First-principles data

Crystal & Space group & System & Method & E_strain [meV/atom] & Mean biaxial stress (tension positive) [GPa] \\
\hline
MgHgS2 & P-4m2, no. 115 & biaxially strained by -1.2% in the (001) plane & PET-MAD-S 1.6 (machine-learned potential) & 0.961 & -0.530 \\